Simulation summary

the fcc Cu(111) / Ir2Si-terminated MnP-type IrSi(101) junction (listed from the bottom up, matched at 10:2 surface cells, strained by up to 2.2%, each crystal's close-packed rows turned from the last one's by 7°) was studied in r²SCAN (remark: an idealized interface), where its interface interlayer spacing, Cu below, IrSi above equals 2.30 angstrom, its interfacial Cu-Si bond length (shortest), lower Cu and upper IrSi equals 2.44 angstrom and its interfacial Cu-Ir bond length (shortest), lower Cu and upper IrSi equals 2.44 angstrom.

the fcc Cu(110) / fcc Rh(110) junction (listed from the bottom up, matched at 9:8 surface cells, strained by up to 0.1%, each crystal's close-packed rows turned from the last one's by 19°) was studied in r²SCAN (remark: an idealized interface), where its Cu–Rh interlayer distance (Cu below, Rh above) equals 1.35 angstrom and its minimum Cu-Rh distance between the bottom Cu layer and the top Rh layer equals 2.35 angstrom.

the Rh(111)/Ir(111) interface between fcc Rh and fcc Ir (lowest layer listed first, strain within 0.6%, close-packed rows parallel) was studied in r²SCAN (remark: an idealized interface), where its Rh–Ir interlayer distance (Rh below, Ir above) equals 2.21 angstrom and its minimum Rh-Ir distance between the bottom Rh layer and the top Ir layer equals 2.70 angstrom.

the junction of face-centered cubic copper (111) with NiAl(110) in the CsCl structure (sequence from the lowest layer up, 20:9 near-coincidence of surface cells, strains within 2%, 14° rotation between one crystal's close-packed rows and the next's) was studied in r²SCAN (remark: an idealized interface), where its interface interlayer spacing, Cu below, NiAl above equals 2.18 angstrom, its interfacial Cu-Al bond length (shortest), lower Cu and upper NiAl equals 2.37 angstrom and its interfacial Cu-Ni bond length (shortest), lower Cu and upper NiAl equals 2.36 angstrom.

Within r²SCAN, the fcc Cu(111) / 4 atomic planes of fcc Al(111) / fcc Cu(111) junction (stack listed bottom to top, 9:7:9 surface unit cells, maximum strain 1%, twist between close-packed rows of successive crystals 19° then 19°, leads aligned) (remark: an idealized interface) is found to have an interlayer distance between the lower Cu and Al of 2.15 angstrom and a Cu–Al distance of closest approach between the Al interlayer and the Cu beneath it of 2.37 angstrom.

the C2/m CuAl(010) / 4 atomic planes of hcp Ru(0001) / C2/m CuAl(010) junction (stacking sequence from the bottom, 1:11:1 surface-cell match, coherency strain at most 3.5%, relative azimuthal rotation of close-packed rows between neighbours 5° then 5°) was studied in r²SCAN (remark: an idealized interface), where its interlayer spacing (between the lower CuAl and the Ru) equals 2.14 Å, its shortest distance from Al atoms in the lower CuAl to Ru atoms in the ruthenium layer equals 2.50 angstrom and its shortest distance from Cu atoms in the lower CuAl to Ru atoms in the ruthenium layer equals 2.62 angstrom.

the Al-terminated θ-CuAl2(110) / 7 atomic planes of Ta-terminated rock-salt TaN(111) / Al-terminated θ-CuAl2(110) junction (stacking sequence from the bottom, 3:7:3 surface-cell match, coherency strain at most 2.1%, relative azimuthal rotation of close-packed rows between neighbours 17° then 17°) was studied in r²SCAN (remark: an idealized interface; a lower structure may exist), where its interlayer distance between TaN and the upper CuAl₂ equals 2.27 angstrom, its shortest N-Al distance across the top TaN/CuAl₂ interface equals 3.50 angstrom, its shortest N-Cu distance across the top TaN/CuAl₂ interface equals 3.30 angstrom, its shortest Ta-Al distance across the top TaN/CuAl₂ interface equals 2.78 angstrom and its shortest Ta-Cu distance across the top TaN/CuAl₂ interface equals 2.55 angstrom.

Within r²SCAN, the hcp Ru(0001)/FeB-type HfSi(010) interface (sequence from the lowest layer up, 12:2 near-coincidence of surface cells, strains within 1.7%, 1° rotation between one crystal's close-packed rows and the next's) (remark: an idealized interface) is found to have an interface interlayer spacing, Ru below, HfSi above of 2.19 angstrom, an interfacial Ru-Si bond length (shortest), lower Ru and upper HfSi of 2.40 angstrom and an interfacial Ru-Hf bond length (shortest), lower Ru and upper HfSi of 2.53 angstrom.

Within r²SCAN, the B20 CoSi(001) / 7 atomic planes of Ti-terminated rock-salt TiN(111) / B20 CoSi(001) junction (listed from the bottom up, matched at 5:12:5 surface cells, strained by up to 2.4%, each crystal's close-packed rows turned from the last one's by 7° then 7°) (remark: an idealized interface) is found to have an interlayer distance between TiN and the upper CoSi of 2.40 angstrom, a shortest N-Si distance across the top TiN/CoSi interface of 3.27 angstrom, a shortest N-Co distance across the top TiN/CoSi interface of 3.18 angstrom, a shortest Ti-Si distance across the top TiN/CoSi interface of 2.38 angstrom and a shortest Ti-Co distance across the top TiN/CoSi interface of 2.30 angstrom.

the fcc Rh(111) / one sheet of h-BN / fcc Rh(111) junction (listed from the bottom up, matched at 13:16:13 surface cells, strained by up to 1.8%, each crystal's close-packed rows turned from the last one's by 14° then 14°, the two leads aligned, taking the sheet's zigzag rows) was studied in r2SCAN+rVV10 (remark: an idealized interface; a layer is distorted or partly rebuilt), where its interlayer spacing (between the lower Rh and the h-BN) equals 2.68 Å, its shortest Rh-B distance (between the lower Rh and the h-BN) equals 2.37 Å and its shortest Rh-N distance (between the lower Rh and the h-BN) equals 2.15 Å.

Within r²SCAN, the bcc Mo(110) / CsCl-type NiAl(110) junction (listed from the bottom up, matched at 6:4 surface cells, strained by up to 2.5%, each crystal's close-packed rows turned from the last one's by 16°) (remark: an idealized interface) is found to have an interface interlayer spacing, Mo below, NiAl above of 2.29 angstrom, an interfacial Mo-Al bond length (shortest), lower Mo and upper NiAl of 2.70 angstrom and an interfacial Mo-Ni bond length (shortest), lower Mo and upper NiAl of 2.59 angstrom.

Within r²SCAN, the fcc Ir(111)/hcp Ru(0001) (4 atomic layers)/fcc Ir(111) stack (stacked bottom to top, max. strain 0.4%, parallel close-packed directions, aligned electrodes) (remark: an idealized interface) is found to have an interlayer distance between Ru and the upper Ir of 2.17 angstrom and a shortest Ru–Ir bond length at the upper Ru/Ir interface of 2.68 angstrom.

the hcp Ru(0001) / 15 atomic planes of Ta-terminated rock-salt TaN(111) / hcp Ru(0001) junction (listed from the bottom up, matched at 4:3:4 surface cells, strained by up to 0.3%, each crystal's close-packed rows turned from the last one's by 30° then 30°) was studied in r²SCAN (remark: an idealized interface; a lower structure may exist), where its interlayer spacing between the lower Ru and the TaN equals 2.21 angstrom, its closest Ru-N approach between the lower Ru and the TaN equals 3.63 angstrom and its closest Ru-Ta approach between the lower Ru and the TaN equals 2.45 angstrom.

the fcc Rh(111) / δ-Ni2Si(010) junction (listed from the bottom up, matched at 11:2 surface cells, strained by up to 1.7%, each crystal's close-packed rows turned from the last one's by 1°) was studied in r²SCAN (remark: an idealized interface), where its interface interlayer spacing, Rh below, Ni₂Si above equals 2.09 angstrom, its interfacial Rh-Si bond length (shortest), lower Rh and upper Ni₂Si equals 2.34 angstrom and its interfacial Rh-Ni bond length (shortest), lower Rh and upper Ni₂Si equals 2.42 angstrom.

Within r²SCAN, the Si-terminated fluorite CoSi2(111) / 4 atomic planes of bcc Ta(110) / Si-terminated fluorite CoSi2(111) junction (stack listed bottom to top, 5:8:5 surface unit cells, maximum strain 1%, twist between close-packed rows of successive crystals 25° then 25°, leads aligned) (remark: an idealized interface) is found to have an interlayer spacing (between the lower CoSi2 and the Ta) of 2.08 Å, a shortest distance from Si atoms in the lower CoSi₂ to Ta atoms in the tantalum layer of 2.45 angstrom and a shortest distance from Co atoms in the lower CoSi₂ to Ta atoms in the tantalum layer of 2.79 angstrom.

Within r²SCAN, the bcc W(110) / 3 atomic planes of Ta-terminated rock-salt TaN(111) / fcc Cu(111) junction (stacking sequence from the bottom, 10:9:12 surface-cell match, coherency strain at most 4.1%, relative azimuthal rotation of close-packed rows between neighbours 0° then 29°) (remark: an idealized interface) is found to have an interlayer spacing between the TaN and the upper Cu of 2.23 angstrom, a min. N-Cu interatomic distance, TaN/Cu (top interface) of 3.54 angstrom and a min. Ta-Cu interatomic distance, TaN/Cu (top interface) of 2.51 angstrom.

the hcp Ru(0001) / one sheet of 2H-MoS2 / hcp Ru(0001) junction (listed bottom to top, matched 4:3:4 in surface cells, largest strain 1%, twist angles 30° then 30° between close-packed rows of neighbouring layers, using the sheet's zigzag rows) was studied in r2SCAN+rVV10 (remark: an idealized interface), where its interlayer spacing (between the 2H-MoS2 and the upper Ru) equals 2.25 Å, its shortest S-Ru distance (between the 2H-MoS2 and the upper Ru) equals 2.37 Å and its shortest Mo-Ru distance (between the 2H-MoS2 and the upper Ru) equals 3.78 Å.

the bcc W(110) / one sheet of 2H-TaS2 / bcc W(110) junction (listed bottom to top, matched 11:8:11 in surface cells, largest strain 2%, twist angles 11° then 11° between close-packed rows of neighbouring layers, using the sheet's zigzag rows) was studied in r2SCAN+rVV10 (remark: an idealized interface), where its interlayer spacing (between the 2H-TaS2 and the upper W) equals 2.29 Å, its shortest S-W distance (between the 2H-TaS2 and the upper W) equals 2.42 Å and its shortest Ta-W distance (between the 2H-TaS2 and the upper W) equals 3.72 Å.

Within r²SCAN, the fcc Cu(001) / 4 atomic planes of rock-salt TiN(001) / fcc Cu(001) junction (stacking sequence from the bottom, 13:10:13 surface-cell match, coherency strain at most 2.4%, relative azimuthal rotation of close-packed rows between neighbours 15° then 15°) (remark: an idealized interface) is found to have an interlayer spacing between the lower Cu and the TiN of 2.24 angstrom, a closest Cu-N approach between the lower Cu and the TiN of 2.05 angstrom and a closest Cu-Ti approach between the lower Cu and the TiN of 2.64 angstrom.

the Si-terminated fluorite NiSi2(111) / 7 atomic planes of Ti-terminated rock-salt TiN(111) / Si-terminated fluorite NiSi2(111) junction (listed from the bottom up, matched at 7:12:7 surface cells, strained by up to 1.9%, each crystal's close-packed rows turned from the last one's by 11° then 11°, the two leads twinned) was studied in r²SCAN (remark: an idealized interface), where its interlayer distance between TiN and the upper NiSi₂ equals 2.11 angstrom, its shortest N-Si distance across the top TiN/NiSi₂ interface equals 3.27 angstrom, its shortest N-Ni distance across the top TiN/NiSi₂ interface equals 3.84 angstrom, its shortest Ti-Si distance across the top TiN/NiSi₂ interface equals 2.39 angstrom and its shortest Ti-Ni distance across the top TiN/NiSi₂ interface equals 2.93 angstrom.

the fcc Cu(111) / D022 Al3Nb(112) junction (sequence from the lowest layer up, 15:3 near-coincidence of surface cells, strains within 2.1%, 11° rotation between one crystal's close-packed rows and the next's) was studied in r²SCAN (remark: an idealized interface), where its interface interlayer spacing, Cu below, Al₃Nb above equals 2.20 angstrom, its interfacial Cu-Al bond length (shortest), lower Cu and upper Al₃Nb equals 2.37 angstrom and its interfacial Cu-Nb bond length (shortest), lower Cu and upper Al₃Nb equals 2.50 angstrom.

Within r²SCAN, the hcp Ru(0001) / 4 atomic planes of W2N (fcc metal with ordered N in half of its octahedral holes)(001) / hcp Ru(0001) junction (stacking sequence from the bottom, 15:5:15 surface-cell match, coherency strain at most 2.4%, relative azimuthal rotation of close-packed rows between neighbours 4° then 4°) (remark: an idealized interface; a layer is distorted or partly rebuilt; a lower structure may exist) is found to have an interlayer spacing between the lower Ru and the W₂N of 2.39 angstrom, a closest Ru-N approach between the lower Ru and the W₂N of 2.16 angstrom and a closest Ru-W approach between the lower Ru and the W₂N of 2.36 angstrom.

Within r²SCAN, fcc-Rh(111)/rs-TaN(111)/fcc-Rh(111) with an Ta-terminated, 11-atomic-layer TaN film (stack listed bottom to top, 4:3:4 surface unit cells, maximum strain 0.1%, twist between close-packed rows of successive crystals 30° then 30°, leads twinned) (remark: an idealized interface; a lower structure may exist) is found to have an interlayer spacing between the lower Rh and the TaN of 2.16 angstrom, a closest Rh-N approach between the lower Rh and the TaN of 3.53 angstrom and a closest Rh-Ta approach between the lower Rh and the TaN of 2.42 angstrom.

Within r²SCAN, the hcp Ru(0001) / 4 atomic planes of fcc Al(111) / hcp Ru(0001) junction (listed from the bottom up, strained by up to 2.8%, close-packed rows parallel) (remark: an idealized interface) is found to have an interlayer distance between the lower Ru and Al of 2.05 angstrom and a Ru–Al distance of closest approach between the Al interlayer and the Ru beneath it of 2.59 angstrom.